First-principles data

ScAl in Pm-3m, Sn on Al's site / r2SCAN (remark: not checked against measurements) / solution energy (against bulk Sn and bulk Al): 0.07 eV
tetragonal MoSi₂ in I4/mmm, No. 139, point defect Os(Mo) / optB86b-vdW on r²SCAN geometries (remark: not checked against measurements; may not be converged with the cell's size) / solution energy (against bulk Os and bulk Mo): 0.87 eV
amorphous Si₄₄O₆₆ cell representing SiOₓ at x = 1.5, one triplet O2 molecule, at one cell's lowest site, centred 3.03 Å from the nearest atom of the undisturbed glass, closest contact O to O 3.10 Å / r²SCAN on r²SCAN+rVV10 geometries (remark: not checked against measurements; the glass is a bond-switching model; the search can miss sites where the gas takes an electron or reacts) / solution energy (from the free gas, negative if bound): -0.11 eV
vitreous InGaZnO₄, one Ne atom, at one cell's lowest site, centred 1.12 Å from the nearest atom of the undisturbed glass, closest contact Ne to O 2.58 Å / rev-vdW-DF2 on r²SCAN+rVV10 geometries (remark: not checked against measurements; a learned potential made the glass; bonds of the glass change) / solution energy (from the free gas, negative if bound): 0.76 eV
hexagonal Ta₂AlC in P6₃/mmc, No. 194, point defect Beᵢ / RPBE on r²SCAN geometries (remark: not checked against measurements) / solution energy (against bulk Be): 0.88 eV
tetragonal Ru₂Al₃ in I4/mmm, No. 139, point defect Ni(Al), the lowest of the inequivalent sites / PBEsol on r²SCAN geometries (remark: not checked against measurements) / solution energy (against bulk Ni and bulk Al): 1.59 eV
hexagonal Ti₂AlC in P6₃/mmc, No. 194, point defect Na(Al) / RPBE on r²SCAN geometries (remark: not checked against measurements; a structure wasn't relaxed in its final electronic state) / solution energy (against bulk Na and bulk Al): 2.77 eV
cubic WN in Pm-3m, No. 221, He bound to the N vacancy, He next to 5 N, including the vacancy's formation, He taken from He gas, removed N referred to the pure element / r²SCAN+rVV10 on rescaled r²SCAN geometries (remark: not checked against measurements; a site further from the vacancy may bind it more) / solution energy (without zero-point energy): 4.67 eV / solution energy (with zero-point energy from r2SCAN): 4.79 eV
Zr in P63/mmc, Os on Zr's site / RPBE on r²SCAN geometries (remark: not checked against measurements) / solution energy (against bulk Os): 0.33 eV
Mo3Si in Pm-3n, Ag on Mo's site, rich limits set by the pure elements or spontaneous vacancies, ignoring other compounds / r2SCAN (remark: not checked against measurements) / solution energy (Mo-rich, Ag from bulk Ag): 3.19 eV / solution energy (Si-rich, Ag from bulk Ag): 2.75 eV
excess W atom dissolved in fluorosilicate glass (SiOF) at 7% F, charge +2, Fermi level at mid-gap, mean over cells' lowest sites / HSE06 on r²SCAN geometries (remark: not checked against measurements; the glass is a bond-switching model) / solution energy (against a free W atom): -1.12 eV
cubic OsAl in Pm-3m, No. 221, point defect Mo(Al) / RPBE on r²SCAN geometries (remark: not checked against measurements) / solution energy (against bulk Mo and bulk Al): 0.45 eV